r2SCAN+rVV10 run on bilayer of GaSe-type In2SSe (Se-In-In-S from the bottom) on InSe with its upper layer shifted 7/12 of the cell's long diagonal from AbbA AccA stacking, sites lettered from the bottom, anions in capitals, strained to a common lattice, AbbA BaaB is at 1/3 (remark: not checked against measurements) finished: energy relative to AbbA BaaB stacking = 11.83 meV per unit cell, interlayer gap Δz between the interfacial atomic planes = 3.204 angstrom, electrostatic potential step Δφ across the slab (vacuum above minus below) = -174.5 mV
r2SCAN+rVV10 run on antiparallel bilayer of GaSe-type AlTe on InSe with its upper layer shifted 1/6 of the cell's long diagonal from AbbA AccA stacking, sites lettered from the bottom, anions in capitals, strained to a common lattice, AbbA BaaB is at 1/3 (remark: not checked against measurements) finished: energy relative to AbbA BaaB stacking = 50.19 meV per unit cell, interlayer gap Δz between the interfacial atomic planes = 3.777 angstrom, electrostatic potential step Δφ across the slab (vacuum above minus below) = 80.6 mV